Crystal, Space group, Functional, Result
hafnium selenide Hf4Se, P2/c, r2SCAN, elastic shear modulus 49 GPa; modulus of elasticity 128 GPa
Mg4TeSe3, R3m, r2SCAN+rVV10, "lattice contribution to the thermal conductivity at 300 K, maximized over direction (Boltzmann equation, r2SCAN functional) 13.59 W/m·K"
sodium neodymium molybdenum oxide NaNdMo2O8, I-4, HSE06, "a-axis lattice thermal conductivity at 300 K (BTE, HSE06) 2.39 W/m·K; κL along b at 300 K (BTE, HSE06) 2.39 W/m·K; κL along c at 300 K (HSE06, phonon BTE) 1.91 W/m·K; MFP below which phonons contribute 50% of κ_lat at 300 K (HSE06, BTE) 11.8 nm; average isotopically pure lattice thermal conductivity at 300 K (BTE, HSE06) 2.25 W/m·K; fractional four-phonon scattering rate Γ4/Γ_tot of heat-carrying phonons at 300 K from the HSE06 Boltzmann transport equation (BTE) 8.5 %"
RuTa2O7F, Cmmm, HSE06, theoretical min. direct gap 1.91 eV